Computed values

## amorphous InGaZnO4, O atom (bonded to 1 In, 1 Ga and 1 Zn; 2.78 Å from the defect) at an O vacancy with one H 3.4 Å away (charge -1; as H on metal; the missing O was bonded to 3 In and 1 Ga; the metals nearest to the vacant site are Ga at 1.5 Å, Zn at 1.9 Å, Ga at 2.2 Å, Zn at 3.2 Å and Ga at 3.3 Å)
DFT (r2SCAN) results
remark: such values missed their lab check; a learned potential made the glass; metals trap two of the electrons, and in HSE06 such forms are almost never as stable as charge +1
¹⁷O quadrupole coupling C_Q (eQV_zz/h): 5.24 MHz
quadrupolar asymmetry parameter ηQ: 0.28

## amorphous In-Ga-Zn oxide (In:Ga:Zn = 3:1:1), O atom (bonded to 2 In and 1 Zn; to 2 In and 2 Zn without the defect; 2.99 Å from the defect) at an O vacancy with one H 3.9 Å away (charge -1; as H on metal; the missing O was bonded to 2 In and 1 Zn; the metals nearest to the vacant site are Ga at 1.1 Å, Zn at 1.8 Å, Zn at 2.0 Å, In at 3.3 Å and Zn at 3.4 Å)
HSE06 on r2SCAN geometries results
remark: such values missed their lab check; a learned potential made the glass; it may ionize in a larger cell; metals trap two of the electrons, and in HSE06 such forms are almost never as stable as charge +1
¹⁷O quadrupole coupling C_Q (eQV_zz/h): -3.89 MHz

## amorphous Ga-Zn oxide (Ga:Zn = 5:1), O atom (bonded to 2 Ga and 1 Zn; 3.19 Å from the defect) at interstitial H (charge -1; as H on metal; nearest metals Ga at 1.7 Å, Ga at 1.8 Å, Ga at 2.8 Å, Ga at 3.0 Å and Ga at 3.6 Å)
DFT (r2SCAN) results
remark: such values missed their lab check; a learned potential made the glass; usually not the lowest form at this charge; includes a lasting rearrangement of the glass
¹⁷O quadrupole coupling C_Q (eQV_zz/h): 5.12 MHz
quadrupolar asymmetry parameter ηQ: 0.46

## amorphous InGaZnO_x (In/Ga/Zn molar ratio 2/1/3), O atom (bonded to 1 In, 1 Ga and 2 Zn at 1.81 to 2.31 Å), defect-free, quenched sample 7
LAK on r2SCAN geometries results
remark: such values missed their lab check; a learned potential made the glass
¹⁷O quadrupole coupling C_Q (eQV_zz/h): 3.10 MHz

## amorphous In-Zn mixed oxide with a molar In-to-Zn ratio of 1:2, O atom (bonded to 4 Zn; 3.98 Å from the defect) at interstitial H (charge -1; as H on metal; nearest metals Zn at 1.6 Å, In at 2.2 Å, Zn at 2.4 Å, Zn at 3.1 Å and In at 3.3 Å)
LAK on r2SCAN geometries results
remark: such values missed their lab check; a learned potential made the glass; usually not the lowest form at this charge; the sign means little, as η is near 1
¹⁷O quadrupole coupling C_Q (eQV_zz/h): 1.73 MHz

## amorphous InGaZnO_x (In/Ga/Zn molar ratio 1/2/1), O atom (bonded to 3 Ga; 2.61 Å from the defect) at interstitial H (charge -1; as a hydroxyl; nearest metals In at 2.7 Å, In at 2.9 Å, Ga at 3.1 Å, Ga at 3.2 Å and In at 3.2 Å)
HSE06 on r2SCAN geometries results
remark: such values missed their lab check; a learned potential made the glass; metals trap two of the electrons, and in HSE06 such forms are almost never as stable as charge +1; includes a lasting rearrangement of the glass
¹⁷O quadrupole coupling C_Q (eQV_zz/h): 5.48 MHz

## amorphous In-Ga mixed oxide with a molar In-to-Ga ratio of 3:1, O atom (bonded to 1 In and 2 Ga; 3.09 Å from the defect) at an O vacancy holding one H (charge -1; as H on metal; the missing O was bonded to 4 In; nearest metals In at 1.7 Å, In at 2.3 Å, In at 2.4 Å, In at 2.7 Å and In at 3.2 Å)
LAK on r2SCAN geometries results
remark: such values missed their lab check; a learned potential made the glass; it may ionize in a larger cell; metals trap two of the electrons, and in HSE06 such forms are almost never as stable as charge +1
¹⁷O quadrupole coupling C_Q (eQV_zz/h): 4.78 MHz

## amorphous In-Zn mixed oxide with a molar In-to-Zn ratio of 1:5, O atom (bonded to 4 Zn; 2.59 Å from the defect) at an O vacancy holding one H (charge +1; as H on metal; the missing O was bonded to 4 Zn; nearest metals Zn at 1.9 Å, Zn at 2.0 Å, Zn at 2.2 Å, Zn at 2.3 Å and Zn at 2.7 Å)
HSE06 on r2SCAN geometries results
remark: such values missed their lab check; a learned potential made the glass
¹⁷O quadrupole coupling C_Q (eQV_zz/h): -2.98 MHz

## amorphous Ga-Zn mixed oxide with a molar Ga-to-Zn ratio of 1:1, O atom (bonded to 2 Ga and 1 Zn at 1.85 to 1.89 Å), defect-free, quenched sample 3
LAK on r2SCAN geometries results
remark: such values missed their lab check; a learned potential made the glass
¹⁷O quadrupole coupling C_Q (eQV_zz/h): 5.41 MHz

## amorphous In-Ga mixed oxide with a molar In-to-Ga ratio of 1:5, O atom (neighbours Ga at 1.88 Å (which has 4 O), Ga at 1.88 Å (4 O), Ga at 1.94 Å (4 O); 2.22 Å from the defect) at an O vacancy (charge +2; the missing O was bonded to 2 In and 2 Ga; nearest metals Ga at 1.7 Å, Ga at 2.2 Å, In at 2.5 Å, In at 2.9 Å and Ga at 3.1 Å)
DFT (r2SCAN) results
remark: such values missed their lab check; a learned potential made the glass; includes a lasting rearrangement of the glass
¹⁷O quadrupole coupling C_Q (eQV_zz/h): 5.65 MHz
quadrupolar asymmetry parameter ηQ: 0.49

## amorphous In-Ga-Zn oxide (In:Ga:Zn = 1:4:1), O atom (bonded to 3 Ga at 1.83 to 2.02 Å), defect-free, quenched sample 8
r2SCAN with semicore states results
remark: such values missed their lab check; a learned potential made the glass
¹⁷O quadrupole coupling C_Q (eQV_zz/h): 4.97 MHz

## amorphous In-Ga mixed oxide with a molar In-to-Ga ratio of 2:1, O atom (neighbours Ga at 1.85 Å (which has 4 O), In at 2.24 Å (5 O), In at 2.34 Å (5 O), In at 2.54 Å (6 O); 2.3 Å from the defect) at an O vacancy holding one H (charge +1; as H on metal; the missing O was bonded to 2 In and 2 Ga; nearest metals Ga at 1.8 Å, In at 2.2 Å, Ga at 2.3 Å, In at 2.4 Å and Ga at 3.4 Å)
HSE06 on r2SCAN geometries results
remark: such values missed their lab check; a learned potential made the glass; the structure isn't a minimum in HSE06
¹⁷O quadrupole coupling C_Q (eQV_zz/h): -3.39 MHz
quadrupolar asymmetry parameter ηQ: 0.75

## amorphous In-Zn mixed oxide with a molar In-to-Zn ratio of 5:1, O atom (bonded to 4 In at 2.08 to 2.27 Å), defect-free, quenched sample 3
LAK on r2SCAN geometries results
remark: such values missed their lab check; a learned potential made the glass
¹⁷O quadrupole coupling C_Q (eQV_zz/h): -2.37 MHz

## amorphous In-Zn mixed oxide with a molar In-to-Zn ratio of 2:1, O atom (neighbours In at 2.06 Å (which has 5 O), In at 2.12 Å (5 O), In at 2.20 Å (6 O); 2.85 Å from the defect) at interstitial H (charge -1; as H on metal; nearest metals In at 2.0 Å, In at 2.1 Å, In at 2.8 Å, In at 3.0 Å and Zn at 3.0 Å)
DFT (r2SCAN) results
remark: such values missed their lab check; a learned potential made the glass; usually not the lowest form at this charge; includes a lasting rearrangement of the glass
¹⁷O quadrupole coupling C_Q (eQV_zz/h): 4.63 MHz
quadrupolar asymmetry parameter ηQ: 0.24

## amorphous In-Ga oxide (In:Ga = 1:2), O atom (bonded to 1 In and 2 Ga; 3.99 Å from the defect) (the lower in coupling of 2 such) at an O vacancy holding two H (charge 0; as two H on metals; the missing O was bonded to 3 Ga; nearest metals Ga at 1.9 Å, Ga at 2.3 Å, Ga at 2.4 Å, Ga at 2.9 Å and Ga at 3.0 Å)
DFT (r2SCAN) results
remark: such values missed their lab check; a learned potential made the glass
¹⁷O quadrupole coupling C_Q (eQV_zz/h): 5.08 MHz
quadrupolar asymmetry parameter ηQ: 0.72

## amorphous In-Zn oxide (In:Zn = 1:1), O atom (bonded to 2 In and 1 Zn; 2.89 Å from the defect) at an O vacancy holding two H (charge +2; as one H on metal and a hydroxyl; the missing O was bonded to 3 In; nearest metals In at 1.9 Å, In at 2.3 Å, In at 2.7 Å, Zn at 3.3 Å and Zn at 3.4 Å)
LAK on r2SCAN geometries results
remark: such values missed their lab check; a learned potential made the glass; includes a lasting rearrangement of the glass
¹⁷O quadrupole coupling C_Q (eQV_zz/h): 4.62 MHz